- monoclinic La4 Pd4 Sn3 Zn1 (Pm, No. 6): PBEsol B0 85 GPa
- tetragonal Pd1 Rh2 Se4 (I41/amd, No. 141), neutral Rh monovacancy, 28-atom cell: r²SCAN average outward movement of the atoms coordinating the defect site 0.010 angstrom, largest displacement of a host atom 0.081 angstrom